Simulation summary

When B on In's site in bixbyite In2O3 (Ia-3) (C2-symmetric In site, neutral, B relaxed off the site, like an interstitial beside a vacancy) is calculated with r2SCAN, the distance r(B–O) to the nearest O (counting atoms neighbouring B or its initial position) is 1.39 Å, the stretching constant k(B–O) for the nearest O among atoms neighboring B or its starting site is 18.8 eV/Å², the interatomic distance from B to each of its 2nd to 3rd nearest O among the neighbours of B and of its original site is 1.42 Å, the B–O stretching force constant for the 2nd to 3rd nearest O atoms among the neighbors of B and of its initial site is 16.2 eV/Å², the 4th shortest B···O contact distance among O atoms adjacent to B or to its initial position is 3.09 Å and the longitudinal spring constant between boron and its 4th nearest oxygen atom among the neighbors of its relaxed and initial positions is -0.7 eV/Å².
We ran r2SCAN on an O atom (bonded to 3 In and 1 Zn; 3.85 Å from the defect) at interstitial H (charge -1; as a hydroxyl; nearest metals Ga at 2.3 Å, Zn at 2.6 Å, Ga at 2.7 Å, Ga at 3.0 Å and In at 3.6 Å) in low-density a-InGaZnO$_4$ (ρ = 5.24 g/cm³) (remark: such values missed their lab check; a learned potential made the glass; metals trap two of the electrons, and in HSE06 such forms are almost never as stable as charge +1) and found that its C_Q (e²qQ/h) of ¹⁷O is 4.08 MHz and its electric-field-gradient (EFG) asymmetry η is 0.25.
When benzene adsorbed on Ru(0001), with a full layer of H in fcc hollows (coverage 0.99 × 10¹⁴ cm⁻², molecular state) is calculated with r2SCAN+rVV10, the shortest adsorbate-surface C(ads)···Ru(surf) contact (non-bonded) is 3.74 Å.
When HfO$_2$/GaN(0001) interface with a nearby oxygen vacancy (2.5 Å deep in a-HfO$_2$ on Ga-face GaN (0001), interface 1, 3 Hf neighbours) is calculated with HSE06 (remark: one site in one model), the net spin magnetic moment in charge state +1 is 1 μ_B, the shortest Hf···Hf separation across the vacancy, charge state +1 is 3.32 Å and the largest atomic Hirshfeld spin population, on Hf, charge state +1 is 0.36 μ_B.
We ran r2SCAN+rVV10 on NaCl-type MgO with 4 Be substituted for Mg per 16 formula units (one quasi-random arrangement, film strained -2% biaxially in the (111) plane, P1 structure) (remark: not checked against measurements; for one orientation of the dopants) and found that its O contribution to the valence band maximum is 0.97, its fraction of O character at the bottom of the conduction band is 0.50, its fraction of Mg character at the bottom of the conduction band is 0.31 and its fraction of Be character at the bottom of the conduction band is 0.19.
We ran LAK on D024 Pd$_3$Ti (P6$_3$/mmc, #194) (cell and coordinates from the r²SCAN meta-GGA) and found that its resistivity–mean free path product for transport along a, constant-λ approximation is 41.5 ×10⁻¹⁶ Ω m², its resistivity–mean free path product for transport along c, constant-λ approximation is 25.8 ×10⁻¹⁶ Ω m² and its ρλ (constant λ, from direction-averaged σ) is 34.5 ×10⁻¹⁶ Ω m².
We ran ωB97M-V//r2SCAN+rVV10 on butanal adsorbed on silicon (100) surface, 2×1 dimer reconstruction, with one hydrogen atom on each dimer atom (A = 1.18 nm² per cell) (remark: not checked against measurements) and found that its adsorption energy of the intact molecule, negative when bound is -0.44 eV.
We ran HSE06 on Si on Ga's site in zinc-blende GaAs (F-43m) (charge +1) and found that its on-site IFC of Si (isotropic) is 12.7 eV/Å².
We ran PBE0-D3(BJ) on r2SCAN+rVV10 geometries on the reaction Si-H + HBr → Si-Br + H2 of one molecule with one Si-H bond in amorphous Si$_{44}$N$_{62}$H$_{26}$ (a model of SiN:H at 20 at.% H concentration) (cleavage of one 1.47 Å bond chosen for a low-lying transition state, between an attacked Si bonded to 1 H and 3 N and a leaving H bonded to 1 Si) (remark: the glass is a bond-switching model) and found that its theoretical supercell bandgap at the Γ point prior to insertion of the molecule is 5.73 eV.
We ran r2SCAN+rVV10 on wurtzite-structure AlN containing 16.7 at.% zinc and 16.7 at.% hafnium relative to total cations (film orientation (0001), -2% biaxial strain, Al$_{32}$Zn$_8$Hf$_8$N$_{48}$ simulation cell, one quasi-random structure) and found that its ECN(Al) is 3.9, its mean bond length around Al is 1.882 Å, its ECN(Zn) is 3.9, its mean bond length around Zn is 2.017 Å, its ECN(Hf) is 3.9 and its mean bond length around Hf is 2.027 Å.
When an adatom of O on free-standing monolayer 2H-MoTe2 is calculated with HSE06 (remark: the same atoms are lower as another defect; may be a broken-symmetry spin state; such sites, shapes and spins missed their lab check), the overall spin moment when the charge is -1 is 1 μ_B.
We ran HSE06-D3//r2SCAN+rVV10 on 2,2,6,6-tetramethyl-3,5-heptanedione (enol) adsorbed on hydroxylated monoclinic HfO2(-111), with 2.3 terminal OH and 2.3 bridging OH per nm² (coverage 0.57 per nm², reacted: split into C11H19O2 (on Hf) and H (on O), 1 O-H bond opened) (remark: not checked against measurements; other products may be lower) and found that its reactive adsorption energy E$_{ads}$ vs. gas-phase adsorbate (more negative = stronger binding) is -2.12 eV.